Simulation summary

Q: What does mBJ give for ZrGe3O8 [No. 12]?
A: The electron effective mass is 0.39 m₀.

Q: What does r²SCAN give for La2NiO4 [I4/mmm] (+2% biaxial strain in the (001) plane)?
A: The unit-cell edge length a is 3.962 angstrom, the cell length c is 12.30 angstrom, the crystal density is 6.889 g cm⁻³, the average nearest-neighbor distance ⟨d_NN⟩ is 2.128 angstrom, the distance from oxygen to the closest atom in its first coordination shell is 1.981 angstrom and the distance from oxygen to the furthest atom in its first coordination sphere is 2.291 angstrom.
In experiments on unstrained La2NiO4 (Fmmm), the density is 7.02 g/cm³ (powder, 298 K, from literature cell parameters, X-ray density). In experiments on unstrained La2NiO4 (K2MgF4 type, I4/mmm), a = 3.855, c = 12.652 Å.